DFT results

We ran r²SCAN+rVV10 on Ga2B4N3P3 (P3m1) (lattice fixed to that of Al2B4N3P3) (remark: doubtful: a control may not isolate what it is meant to, or may not be quite as described) and found that its D(E) averaged from about 0.4 eV below to about 0.4 eV above EF is 0.186 states/eV per atom. We ran rev-vdW-DF2 on Ge2Au2Te5 (P-3m1) (-2.4% strain along the [1-100] axis, no transverse cell relaxation) (remark: doubtful) and found that its D(E) averaged from about 0.2 eV below to about 0.2 eV above EF is 0.395 states/eV per atom. When Li2AgHF2 (P-3m1) (under biaxial strain of +1.5% in the (0001) plane) is calculated with WC, the atomic volume is 10 Å^3/atom. When Pd3Ir3GeSi2 (P-6) is calculated with DFT-PBE (remark: doubtful: it includes the strain energy of another functional's geometry), the heat of formation is -0.4 eV per atom. We ran GFN1-xTB (tight binding) on Ga6PAs5 (P3m1) and found that its c44 is 26.02 GPa, its Voigt-Reuss-Hill Poisson ratio ν_VRH is 0.288, its Vickers hardness (empirical model) is 4.322 GPa, its polycrystalline longitudinal elastic wave velocity vl is 4.482 km s⁻¹, its transverse sound velocity vt of the polycrystalline aggregate is 2.445 km s⁻¹ and its elastic Debye temperature θD is 282.2 K. When GaAlB2N4 (P1) (P1 chemical order, 58% hetero-pairs) is calculated with PET-MAD-S 1.6 (machine-learned potential), the heat of formation is -1.0 eV per atom. When Ga3PAs2 (Cm) (-1% uniaxial deformation along [010]) is calculated with DFT-PBE, the computed minimum direct band gap is 0.556 eV. We ran DFT-PBEsol on ScInO3 (R32) (-0.8% uniaxial deformation along [11-20]) and found that its unit-cell parameter a is 5.410 Å, its cell parameter along the c axis is 14.51 Å, its density is 5.662 g/cc, its average nearest-neighbor distance ⟨dNN⟩ is 2.091 Å, its shortest O nearest-neighbour distance is 2.063 Å and its longest O bond length in the first coordination shell is 2.277 Å. When PtAgCuAl (F-43m) (lattice fixed to that of NiAgCuAl) is calculated with DFT-PBE, the D(E) averaged from about 0.2 eV below to about 0.2 eV above EF is 0.299 states/eV per atom and the mean Fermi speed is 11.11 10⁵ m/s. When HfTa2Ge6 (C222) (under biaxial strain of -1% in the (100) plane) is calculated with SCAN, the D(E) averaged from about 0.2 eV below to about 0.2 eV above EF is 0.240 states/eV per atom. We ran PET-OMAD-S (machine-learned potential) on Mg3Zn3S5Se (P3m1) and found that its atomic volume is 17 Å^3/atom. We ran DFT-PBE on Ta5NbN6 (Imm2) (under biaxial strain of +1.6% in the (001) plane) and found that its D(E) averaged from about 0.4 eV below to about 0.4 eV above EF is 0.127 states/eV per atom, its strain energy is 10.87 meV/atom and its mean biaxial stress (tension positive) is 9.278 GPa. We ran MEAM (force field) on PtNi3 (C2/m) (+2% strain along the [010] axis, no transverse cell relaxation) and found that its strain energy is 5.090 meV/atom and its tension-positive uniaxial stress is 6.465 GPa. When SnGeSiCO8 (Imm2) is calculated with DFT-PBEsol, the atomic volume is 12 Å^3/atom. We ran DFT-PBEsol on Pb2ZrTiO6 (Amm2) and found that its heat of formation is -2.5 eV per atom. We ran HSE06@PBE on KInTe2 (I4/mcm) (+4.5% biaxial strain in the (110) plane) and found that its computed minimum direct band gap is 1.941 eV. We ran DFT-PBE on NbTaSiGe (Pmmm) and found that its heat of formation is -0.2 eV per atom. When tetragonal KNbO3 (under biaxial strain of -0.8% in the (001) plane) is calculated with GW (G₀W₀@LDA), the computed minimum direct band gap is 4.013 eV. When Hf4WC5 (R-3m) is calculated with DFT-PBEsol, the unit-cell parameter a is 3.212 Å, the cell parameter along the c axis is 39.41 Å, the density is 13.55 g/cc, the average nearest-neighbor distance ⟨dNN⟩ is 2.259 Å, the shortest C nearest-neighbour distance is 2.208 Å and the longest C bond length in the first coordination shell is 2.299 Å. We ran PET-MAD-S 1.6 (machine-learned potential) on In2Ga3AsN4 (P1) (+0.8% uniaxial deformation along [001]) and found that its strain energy is 0.510 meV/atom and its tension-positive uniaxial stress is 1.425 GPa. We ran TPSS on RbCu4S3 (P4/mmm) (under +3.6% shear between [110] and [001]) and found that its D(E) averaged from about 0.2 eV below to about 0.2 eV above EF is 0.519 states/eV per atom. When RbPdCoF5 (Imma) is calculated with DFT-r2SCAN, the computed E_CBM − E_VBM over the mesh k-points only (may exceed the true Eg, taken as 0 if below 0.1 eV) is 0.00 eV. When ordered W0.5Mo0.5Se2 (P-3m1) (-1.5% strain along the [11-20] axis, no transverse cell relaxation) is calculated with PBE+D3(BJ), the average nearest-neighbor distance ⟨dNN⟩ is 2.524 Å, the shortest W nearest-neighbour distance is 2.528 Å and the longest W bond length in the first coordination shell is 2.537 Å. We ran rev-vdW-DF2 on Ge4SnC3 (P3m1) (biaxially strained by +1.5% in the (0001) plane, cell otherwise fixed) and found that its D(E) averaged from about 0.2 eV below to about 0.2 eV above EF is 0.214 states/eV per atom.